According to HSE06, a substitutional Mn dopant (Mn$_\text{Si}$) in Si (charge +1, spin 1, about Td symmetry, nucleus: Si with 4 Si at 2.36 Å, 7.69 Å from the atom with the most spin, mean of 12 alike) (remark: may be spin-contaminated) has a net spin on the atom (in its Voronoi cell) of -0.011 electrons and a net p spin on the atom (in its PAW sphere) of -0.005 electrons.